Simulation summary

Formula	System	Theory	Remark	Separation between the W under attack and the departing O [Å]	W–F distance (attacked atom to the molecule's F) [Å]	d(F_molecule–H_transferred) [Å]	O···H distance (leaving atom to transferred atom) [Å]
amorphous WO3	reaction W-O + HF → W-F + H-O of one molecule with one W-O bond, at one 1.71 Å bond picked for a low transition state, with the attacked W bonded to 5 O, and the leaving O to 1 W, in the product	r2SCAN+rVV10	a learned potential made the glass; other bonds change too; its cells are open ones, with large voids; the attacked bond doesn't fully break	1.87	2.21	2.56	0.97